DFT results

compound & symmetry & case & theory & result \\
\hline
α-WC & - & uniaxially strained by -1.5% along [11-20] & PET-OMat-S (machine-learned potential) & elastic strain energy 4.775 meV per atom; uniaxial stress (tension positive) -9.717 GPa \\
LaSO & Cmce & +3.6% [100]/[001] shear strain & mBEEF & elastic strain energy 1.925 meV per atom; shear component of the stress tensor 0.879 GPa \\
Nb2TaMo6 & C2/m & -4.5% uniaxial strain along [100], other dimensions held & PET-OMat-S (machine-learned potential) & elastic strain energy 38.89 meV per atom; uniaxial stress (tension positive) -18.08 GPa \\
Ga$_3$B$_3$As$_4$Sb$_2$ & P3m1 & -3.6% biaxial strain parallel to (0001), zero out-of-plane strain & PET-MAD-S 1.6 (machine-learned potential) & elastic strain energy 31.37 meV per atom; mean in-plane stress (negative in compression) -7.779 GPa \\
Cd$_7$Se$_3$Te$_4$ & R3m & +3.6% [1-100]/[0001] shear strain & SevenNet-0 (machine-learned potential) & elastic strain energy 1.272 meV per atom; shear component of the stress tensor 0.340 GPa \\
HfCo$_2$NiSi$_5$ & P3m1 & +1.6% strain along the [0001] axis, no transverse cell relaxation & MACE-MPA-0 (machine-learned potential) & elastic strain energy 2.972 meV per atom; uniaxial stress (tension positive) 4.068 GPa \\
rock-salt BaO & Fm-3m & +4.5% shear strain between [001] and [110] & AM05 & elastic strain energy 4.840 meV per atom; shear component of the stress tensor 1.632 GPa \\
ordered ZnS$_{0.5}$Se$_{0.25}$Te$_{0.25}$ & P3m1 & uniaxially strained by +2% along [0001] & SevenNet-0+D3(BJ) (machine-learned potential) & elastic strain energy 2.238 meV per atom; uniaxial stress (tension positive) 1.606 GPa \\